Formula	Functional	Sheet-induced vacuum level shift [eV]
1L-PtS2 contacted by Cd(10-10)	r2SCAN+rVV10	0.819